r2SCAN+rVV10 run on Mg3ZnO4 (Pmn21), (010) surface finished: surface energy = 1.46 J/m2
DFT-r2SCAN run on LuY3N4 (201) surface (Cmmm, No. 65) finished: surface energy = 1.16 J/m2